Within RPBE//rev-vdW-DF2, adsorbed NH$_3$ on the (111) surface of molybdenum (slab area 1.2 × 10⁻¹⁴ cm² per cell) is found to have an E$_{ads}$ per adsorbate at 0.8 nm⁻² (average, negative = bound) of -0.68 eV, an E$_{ads}$ per adsorbate at 3.3 nm⁻² (average, negative = bound) of -0.55 eV, an E$_{ads}$ per adsorbate at 5.8 nm⁻² (average, negative = bound) of -0.41 eV, an E$_{ads}$ per adsorbate at 7.5 nm⁻² (average, negative = bound) of -0.25 eV and an E$_{ads}$ per adsorbate at 9.2 nm⁻² (average, negative = bound) of -0.08 eV.
adsorbed NO on the (211) surface of iridium (slab area 1.09 × 10⁻¹⁴ cm² per cell) was studied in rev-vdW-DF2, where its E$_{ads}$ per adsorbate at 0.9 nm⁻² (average, negative = bound) equals -2.93 eV, its E$_{ads}$ per adsorbate at 3.7 nm⁻² (average, negative = bound) equals -2.88 eV, its E$_{ads}$ per adsorbate at 5.5 nm⁻² (average, negative = bound) equals -2.68 eV, its E$_{ads}$ per adsorbate at 7.3 nm⁻² (average, negative = bound) equals -2.50 eV, its E$_{ads}$ per adsorbate at 9.1 nm⁻² (average, negative = bound) equals -2.41 eV and its E$_{ads}$ per adsorbate at 11.0 nm⁻² (average, negative = bound) equals -2.30 eV.
Within RPBE//rev-vdW-DF2, adsorbed CH$_3$ on the (0001) surface of ruthenium (slab area 1.02 × 10⁻¹⁴ cm² per cell) (remark: at best metastable in rev-vdW-DF2; a forced packing, past saturation) is found to have an E$_{ads}$ per adsorbate at 12.8 nm⁻² (average, negative = bound) of -0.56 eV.
Within rev-vdW-DF2, an adlayer of C6H6 on Si-terminated hexagonal MoSi2(10-11) (1.07 nm² cell) (remark: not checked against measurements; the surface itself rearranges; at best metastable in rev-vdW-DF2; a forced packing, past saturation) is found to have an E$_{ads}$ per adsorbate at 3.7 nm⁻² (average, negative = bound) of 0.50 eV.
Within r2SCAN+rVV10//rev-vdW-DF2, an adlayer of CO on Si-terminated IrSi(011) (axes b < a < c) (1.57 nm² cell) (remark: not checked against measurements) is found to have an E$_{ads}$ per adsorbate at 0.6 nm⁻² (average, negative = bound) of -1.62 eV, an E$_{ads}$ per adsorbate at 2.5 nm⁻² (average, negative = bound) of -1.57 eV, an E$_{ads}$ per adsorbate at 5.1 nm⁻² (average, negative = bound) of -1.56 eV, an E$_{ads}$ per adsorbate at 10.2 nm⁻² (average, negative = bound) of -1.21 eV and an E$_{ads}$ per adsorbate at 12.7 nm⁻² (average, negative = bound) of -0.94 eV.
an adlayer of AlCl on W(110) (1.14 nm² cell) was studied in optB88-vdW//rev-vdW-DF2 (remark: not checked against measurements; at best metastable in rev-vdW-DF2; a forced packing, past saturation), where its E$_{ads}$ per adsorbate at 14.1 nm⁻² (average, negative = bound) equals -1.78 eV.
Within r2SCAN+rVV10//rev-vdW-DF2, an adlayer of iPr-dad on Al/Ni-terminated NiAl(110) (1.64 nm² cell, iPr-dad: 1,4-diisopropyl-1,4-diazabutadiene) (remark: not checked against measurements) is found to have an E$_{ads}$ per adsorbate at 0.6 nm⁻² (average, negative = bound) of -2.43 eV, an E$_{ads}$ per adsorbate at 1.2 nm⁻² (average, negative = bound) of -2.39 eV, an E$_{ads}$ per adsorbate at 1.8 nm⁻² (average, negative = bound) of -2.26 eV and an E$_{ads}$ per adsorbate at 2.4 nm⁻² (average, negative = bound) of -1.63 eV.
adsorbed NO on the (111) surface of nickel (slab area 0.85 × 10⁻¹⁴ cm² per cell) was studied in RPBE//rev-vdW-DF2 (remark: not checked against measurements), where its E$_{ads}$ per adsorbate at 1.2 nm⁻² (average, negative = bound) equals -1.96 eV, its E$_{ads}$ per adsorbate at 4.7 nm⁻² (average, negative = bound) equals -1.93 eV, its E$_{ads}$ per adsorbate at 7.1 nm⁻² (average, negative = bound) equals -1.88 eV, its E$_{ads}$ per adsorbate at 9.4 nm⁻² (average, negative = bound) equals -1.82 eV, its E$_{ads}$ per adsorbate at 11.8 nm⁻² (average, negative = bound) equals -1.55 eV and its E$_{ads}$ per adsorbate at 13.0 nm⁻² (average, negative = bound) equals -1.38 eV.
an adlayer of N(CH3)3 on Rh(111) (1.01 nm² cell) was studied in optB88-vdW//rev-vdW-DF2 (remark: at best metastable in rev-vdW-DF2), where its E$_{ads}$ per adsorbate at 4.0 nm⁻² (average, negative = bound) equals -0.78 eV.
an adlayer of CO on Si-terminated TiSi$_2$(111) in the C54 phase (slab area 1.36 × 10⁻¹⁴ cm² per cell) was studied in RPBE//rev-vdW-DF2 (remark: not checked against measurements; the surface itself rearranges), where its E$_{ads}$ per adsorbate at 8.8 nm⁻² (average, negative = bound) equals -0.30 eV, its E$_{ads}$ per adsorbate at 11.0 nm⁻² (average, negative = bound) equals -0.20 eV and its E$_{ads}$ per adsorbate at 13.2 nm⁻² (average, negative = bound) equals -0.05 eV.
Within optB88-vdW//rev-vdW-DF2, an adlayer of PF$_3$ on the Si termination of Mo$_5$Si$_3$(110) (slab area 1.01 × 10⁻¹⁴ cm² per cell) (remark: not checked against measurements; at best metastable in rev-vdW-DF2; a forced packing, past saturation) is found to have an E$_{ads}$ per adsorbate at 6.0 nm⁻² (average, negative = bound) of -0.39 eV.
an adlayer of chd on Ru/Si-terminated CsCl-type RuSi(110) (0.97 nm² cell, chd: 1,3-cyclohexadiene) was studied in RPBE//rev-vdW-DF2 (remark: not checked against measurements; a forced packing, past saturation), where its E$_{ads}$ per adsorbate at 4.1 nm⁻² (average, negative = bound) equals 1.34 eV.